formula, case, method, remark, result
Si(110) slab with one H adsorbed on each Si atom of the top layer, "reaction Si-H* + MoO2Cl2 → Si-Cl* + MoHO2Cl, 1.25 nm² cell, gas at 10 Pa", transition-state theory on HSE06-D3(BJ)//r²SCAN+rVV10, r2SCAN+rVV10 missed its lab check on sticking probabilities; with estimated vibrations, "log10 of the net rate per site in s⁻¹, ignoring competing reactions (150 °C) -10.4; log10 of the net rate per site in s⁻¹, ignoring competing reactions (250 °C) -8.5; log10 of the net rate per site in s⁻¹, ignoring competing reactions (350 °C) -7.2; log10 of the net rate per site in s⁻¹, ignoring competing reactions (450 °C) -6.2"
amorphous SiO2 surface with an OH density of 4.1 nm⁻², "reaction O-H* + AlMe2(OiPr) → O-AlMe2* + iPrOH (AlMe2(OiPr) = isopropoxodimethylaluminium), 1.45 nm² cell, gas at 10 Pa", transition-state theory on r²SCAN+rVV10, this method missed its lab check on sticking probabilities; an upper limit; no saddle was found; one patch of a glass that a learned potential made; the slab has a lower form, "log10 of the net rate per site in s⁻¹, ignoring competing reactions (150 °C) 4.4; log10 of the net rate per site in s⁻¹, ignoring competing reactions (250 °C) 4.3; log10 of the net rate per site in s⁻¹, ignoring competing reactions (350 °C) 4.3; log10 of the net rate per site in s⁻¹, ignoring competing reactions (450 °C) 4.3"
pristine Cu(111), "reaction Ru(EtCp)2 → C14H17Ru* + H* (by C-H scission; Ru(EtCp)2 = bis(ethylcyclopentadienyl)ruthenium) at a full inhibitor layer of 1-octanethiol (bound by OctSH → C8H17S* + ½ H2; 6.1 per nm²), less one molecule per cell,, 1.48 nm² cell, gas at 10 Pa", transition-state theory on optB88-vdW//r²SCAN+rVV10, "not checked against measurements; a structure isn't fully relaxed; from a constrained structure, not a true saddle; the final products' energy is unknown; with estimated vibrations", "log10 of the net rate per site in s⁻¹, ignoring competing reactions (150 °C) -36.9; log10 of the net rate per site in s⁻¹, ignoring competing reactions (250 °C) -29.9; log10 of the net rate per site in s⁻¹, ignoring competing reactions (350 °C) -25.2"
bare W(110), "reaction TaCl5 → TaCl4* + Cl* at a full inhibitor layer of (dimethylamino)trimethylsilane (bound by SiMe3(NMe2) → SiC5H14N* + ½ H2; 2.0 per nm²), 1.48 nm² cell, gas at 10 Pa", transition-state theory on optB88-vdW//r²SCAN+rVV10, "not checked against measurements; from a constrained structure, not a true saddle; the inhibitors move aside, over an unknown barrier; the top may be a constrained point on the way into the layer; with estimated vibrations", "log10 of the net rate per site in s⁻¹, ignoring competing reactions (250 °C) 3.4; log10 of the net rate per site in s⁻¹, ignoring competing reactions (400 °C) 2.5; log10 of the net rate per site in s⁻¹, ignoring competing reactions (550 °C) 2.0"
pristine Ru(0001), "reaction Hf(NMe2)4 → C8H23HfN4* + H* (by C-H scission; Hf(NMe2)4 = tetrakis(dimethylamido)hafnium) at a full inhibitor layer of hexafluoroacetylacetone (enol) (bound by Hhfac → C5HO2F6* + ½ H2; 2.5 per nm²), less one molecule per cell,, 1.57 nm² cell, gas at 10 Pa", transition-state theory on rev-vdW-DF2//r²SCAN+rVV10, not checked against measurements; assumes that the H is carried off; with estimated vibrations, "log10 of the net rate per site in s⁻¹, ignoring competing reactions (150 °C) 4.1; log10 of the net rate per site in s⁻¹, ignoring competing reactions (250 °C) 4.1; log10 of the net rate per site in s⁻¹, ignoring competing reactions (350 °C) 3.6"
"amorphous Si3N4, surface groups: 4.3 NH2/nm² + 4.3 NH/nm²", "reaction SiMe2Cl2 → SiC2H6Cl* + Cl* (SiMe2Cl2 = dichlorodimethylsilane), 1.16 nm² cell, gas at 10 Pa", transition-state theory on ωB97M-V//r²SCAN+rVV10, "r2SCAN+rVV10 missed its lab check on sticking probabilities; its edge-sharing tetrahedra may be unusually reactive; one patch of a glass that a learned potential made; the product can fall back, so it assumes a further step that takes 1 s; the slab has a lower form; with estimated vibrations", "log10 of the net rate per site in s⁻¹, ignoring competing reactions (150 °C) -5.0; log10 of the net rate per site in s⁻¹, ignoring competing reactions (250 °C) -6.6; log10 of the net rate per site in s⁻¹, ignoring competing reactions (350 °C) -7.7; log10 of the net rate per site in s⁻¹, ignoring competing reactions (450 °C) -8.6"
amorphous TiO2 surface with an OH density of 4.1 nm⁻², "reaction O-H* + Hf(NO3)4 → O-Hf(NO3)3* + HNO3, 1.46 nm² cell, gas at 10 Pa", transition-state theory on optB88-vdW//r²SCAN+rVV10, r2SCAN+rVV10 missed its lab check on sticking probabilities; one patch of a glass that a learned potential made, "log10 of the net rate per site in s⁻¹, ignoring competing reactions (150 °C) 2.4; log10 of the net rate per site in s⁻¹, ignoring competing reactions (250 °C) 4.0; log10 of the net rate per site in s⁻¹, ignoring competing reactions (350 °C) 3.8; log10 of the net rate per site in s⁻¹, ignoring competing reactions (450 °C) 3.4"
amorphous Al2O3 with 7.2 OH per nm², "reaction O-[C4H12NSi]* + MoOF4 → O-MoOF3* + [C4H12NSi]F at a full inhibitor layer of bis(dimethylamino)dimethylsilane (bound by SiMe2(NMe2)2 + H* → SiC4H12N* + C2H7N; 1.8 per nm²), less one molecule per cell,, 1.11 nm² cell, gas at 10 Pa", transition-state theory on r²SCAN+rVV10, "not checked against measurements; from a constrained structure, not a true saddle; one patch of a glass that a learned potential made; other bonds change too; the slab has a lower form; with estimated vibrations", "log10 of the net rate per site in s⁻¹, ignoring competing reactions (250 °C) 4.2; log10 of the net rate per site in s⁻¹, ignoring competing reactions (400 °C) 4.2"